First-principles data

We ran G0W0@ωB97X-D3(BJ)//ωB97X-D3(BJ) on gaseous SnF(dmamp) (name: (1-dimethylamino-2-methyl-2-propoxo)fluorotin) (remark: not checked against measurements) and found that its BE of occupied level 20 (levels counted from the highest, degeneracies grouped) is 23.0 eV, its BE of occupied level 21 (levels counted from the highest, degeneracies grouped) is 23.8 eV, its BE of occupied level 22 (levels counted from the highest, degeneracies grouped) is 24.5 eV, its BE of occupied level 23 (levels counted from the highest, degeneracies grouped) is 29.0 eV, its BE of occupied level 24 (levels counted from the highest, degeneracies grouped) is 29.9 eV and its BE of occupied level 25 (levels counted from the highest, degeneracies grouped) is 33.5 eV.